Calculated properties

compound & system & functional & remark & free-surface segregation energy from a substitutional site in bulk MoSi2 (negative if bound) (solute on the TaN fracture surface) [eV] \\
\hline
substitutional Al on Si sites at the MoSi2(110)/TaN(0001) interface (tetragonal MoSi2, Ta-terminated WC-type TaN) & Γ = 1/0.71 atoms/nm², 4:9 interface supercell, twisted by 0.1°, TaN lattice strained 2.8% and 2.5% & DFT (r2SCAN) & not checked against measurements; an idealized interface, with no sites tried inside the TaN; the host has moments that may be an artifact; the conductor would break within itself first & 0.52 \\